Calculated properties

r²SCAN predicts that missing O atom with 2 F atoms added, near the boundary of amorphous SiO2 on amorphous InGaZnO4 (in the amorphous InGaZnO4, 2.2 Å away from interface 2) (remark: one site in one model; the defect moves or rebonds away from this site; an unsure charge correction; a lower structure may be missing; not checked against measurements) has a passivation energy with respect to molecular F2 for E_F at midgap of amorphous InGaZnO4 (exothermic < 0) of -6.03 eV and a passivation reaction energy (negative if exothermic) from 2 HF, releasing H2, Fermi level at mid-gap of amorphous InGaZnO4 of -0.39 eV. HSE06 predicts that an O vacancy with added F near the interface of amorphous Al2O3 on amorphous InGaZnO4 (6.6 Å into the amorphous InGaZnO4 from interface 2) (remark: one site in one model; a lower structure may be missing; not checked against measurements) has a passivation energy with respect to molecular F2 for E_F at midgap of amorphous InGaZnO4 (exothermic < 0) of -2.87 eV and a passivation reaction energy with HF as source and 1/2 H2 as by-product, E_F at mid-gap of amorphous InGaZnO4 (negative if exothermic) of 0.04 eV.